Computed values

| compound | symmetry | system | theory | remark | result |
|---|---|---|---|---|---|
| Ge₅Si₃ | Pmm2, orthorhombic | +1.5% uniaxial deformation along [100], cell otherwise fixed | GFN1-xTB (tight binding) | - | energy difference ΔE with respect to the unstrained lattice 2.103 meV/atom; σ_uniaxial (tensile > 0) 1.867 GPa |
| GeHf₂O₈Sn | Cmmm, orthorhombic | -1.5% biaxial strain parallel to (010) | PET-MAD-S 1.6 (machine-learned potential) | - | energy difference ΔE with respect to the unstrained lattice 10.92 meV/atom; mean in-plane normal stress in the tension-positive convention -10.40 GPa |
| Al₄GaInN₆ | Cm, monoclinic | -0.75% axial strain in the [010] direction | DFT (PBEsol) | - | energy difference ΔE with respect to the unstrained lattice 0.584 meV/atom; σ_uniaxial (tensile > 0) -2.093 GPa |
| Co₃Cu₃Ni₄ | P3m1, trigonal | under biaxial strain of +2% in the (0001) plane, other dimensions fixed | MACE-MPA-0 (machine-learned potential) | - | energy difference ΔE with respect to the unstrained lattice 11.23 meV/atom; mean in-plane normal stress in the tension-positive convention 7.564 GPa |
| Mo₂NbS₈Ta | Imm2, orthorhombic | -1% biaxial strain parallel to (010) | rev-vdW-DF2 | - | energy difference ΔE with respect to the unstrained lattice 3.236 meV/atom; mean in-plane normal stress in the tension-positive convention -2.800 GPa |
| hcp Ir | - | +1% biaxial strain parallel to (0001) | GFN1-xTB (tight binding) | - | energy difference ΔE with respect to the unstrained lattice 3.522 meV/atom; mean in-plane normal stress in the tension-positive convention 2.520 GPa |
| As₄BGa₂In | Pm, monoclinic | under biaxial strain of +3.6% in the (001) plane, other dimensions fixed | DFT (PBEsol) | - | energy difference ΔE with respect to the unstrained lattice 28.96 meV/atom; mean in-plane normal stress in the tension-positive convention 5.490 GPa |
| BaCu₃O₄ | Cmmm, orthorhombic | +3% biaxial strain parallel to (001) | PET-OMat-S (machine-learned potential) | - | energy difference ΔE with respect to the unstrained lattice 24.76 meV/atom; mean in-plane normal stress in the tension-positive convention 8.143 GPa |
| rhombohedral BaO₃Ti | - | -1.5% biaxial strain parallel to (0001) | rigid-ion Morse (force field) | doubtful | energy difference ΔE with respect to the unstrained lattice 7.130 meV/atom; mean in-plane normal stress in the tension-positive convention -6.090 GPa |
| CdK₄P₂ | R3̄m, rhombohedral | -0.8% axial strain in the [112̄0] direction | r2SCAN meta-GGA | - | energy difference ΔE with respect to the unstrained lattice 0.186 meV/atom; σ_uniaxial (tensile > 0) -0.210 GPa |
| MgO₂Zn | P4/mmm, tetragonal | -3% axial strain in the [110] direction | PET-OMat-S (machine-learned potential) | - | energy difference ΔE with respect to the unstrained lattice 5.054 meV/atom; σ_uniaxial (tensile > 0) -5.640 GPa |
| Ge₃Sn | P3̄m1, trigonal | +0.8% biaxial strain parallel to (0001) | PET-OMat-S (machine-learned potential) | - | energy difference ΔE with respect to the unstrained lattice 1.253 meV/atom; mean in-plane normal stress in the tension-positive convention 0.917 GPa |